Calculated properties

## cleavage of the Si-N bond in SiH₂(NH₂)-NHSiH₃ (a model cluster for hydrogen-rich silicon nitride or polysilazane) by aqueous HF, associative pathway, 3 additional explicit waters, etchant concentration 1 mol/L
PBE0-D3(BJ)/SMD//B3LYP-D4 results
remark: this method missed its lab check; in ωB97M-V/SMD it lies below a neighboring minimum, so is no barrier from that side
G(TS3, Si-N breaking) − ΣG(isolated reactants) at 25 °C: -39.0 kJ mol⁻¹

## Si-N bond breaking by acid hydrolysis (H₃O⁺ in water, Si3N4 cluster model Si(NH₂)₂F-N(SiH₃)₂), associative pathway, 3 additional explicit waters, etchant concentration 1 mol/L
ωB97M-V/C-PCM//B3LYP-D4 results
remark: this method missed its lab check; in ωB97M-V/SMD it lies below a neighboring minimum, so is no barrier from that side
Gibbs free energy change at 25 °C from the separated reactants to the third transition state (2 H transfers): 5.6 kJ mol⁻¹

## aqueous GeH(GeH₃)(OH)–H + F⁻ reaction (Ge–H scission, cluster model of germanium), associative pathway, 3 additional explicit waters, etchant concentration 1 mol/L
r2SCAN-D4/SMD//B3LYP-D4 results
remark: this method missed its lab check; in ωB97M-V/SMD it lies below a neighboring minimum, so is no barrier from that side
ΔG‡ for H transfer via TS3 measured from the separated reactants at 25 °C: 119.1 kJ mol⁻¹

## Si–Si scission by aqueous HF/CH3COOH in Si(SiH₃)F₂-SiH₃ (Si cluster model), 3 additional explicit water molecules, 1 M preassociated etchant, associative pathway
ωB97M-V/C-PCM//B3LYP-D4 results
remark: this method missed its lab check; in ωB97M-V/SMD it lies below a neighboring minimum, so is no barrier from that side
Gibbs free energy change at 25 °C from the separated reactants to the third transition state (2 H transfers): 80.8 kJ mol⁻¹

## Ga–P bond cleavage in Ga(OH)₂(H₂O)-PH₂ (a cluster model of GaP) by HF in aqueous solution, extra explicit waters: 3, etchant: 1 M, path: new group binds to the metal first
DLPNO-CCSD(T)/CBS//B3LYP-D4 plus ωB97M-V/SMD solvation results
remark: this method missed its lab check; in ωB97M-V/SMD it lies below a neighboring minimum, so is no barrier from that side; includes the metal's uptake of water; the metal may hold too few waters
G(TS3, Ga-P breaking) − ΣG(isolated reactants) at 25 °C: -10.6 kJ mol⁻¹

## aqueous hydrolysis of the silicon–nitrogen bond by H2O in silicon nitride modeled as the Si(NH₂)₃-NHSiH₃ cluster, associative reaction in pure water with 3 more waters included explicitly
PBE0-D3(BJ)/SMD//B3LYP-D4 results
remark: this method missed its lab check; in ωB97M-V/SMD it lies below a neighboring minimum, so is no barrier from that side
ΔG‡ for H transfer via TS3 measured from the separated reactants at 25 °C: 24.6 kJ mol⁻¹

## Si–O bond scission in aqueous SiF₃-OSi(OH)₃, a molecular model of SiO₂, by H2O with the aid of H₃PO₄, associative pathway, 3 additional explicit waters, etchant concentration 1 mol/L
PBE0-D3(BJ)/SMD//B3LYP-D4 results
remark: this method missed its lab check; in ωB97M-V/SMD it lies below a neighboring minimum, so is no barrier from that side
Gibbs free energy change at 25 °C from the separated reactants to the third transition state (2 H transfers): 23.0 kJ mol⁻¹

## Si–O bond cleavage in Si(OH)₃-OSiH₃ (a cluster model of SiO₂) by HF in aqueous solution, 1 further explicit water, etchant at 1 mol/L, associative path
ωB97M-V/C-PCM//B3LYP-D4 results
remark: this method missed its lab check; in ωB97M-V/SMD it lies below a neighboring minimum, so is no barrier from that side
G(TS3, Si-O breaking) − ΣG(isolated reactants) at 25 °C: 36.6 kJ mol⁻¹